r2SCAN meta-GGA predicts that Zr4Ti4Ag3Au [I4mm] has a formation enthalpy of -0.1 eV/atom.